First-principles data

- (10-11) Pd2AuSn4 surface (space group R-3m), 11.2-Å-thick slab: r2SCAN+rVV10 (remark: doubtful) vacuum work function 4.5 eV
- MgFe6Ge6 (space group P6/mmm), (10-11) surface, 3.8 Å film: r2SCAN (remark: doubtful) vacuum work function 4.7 eV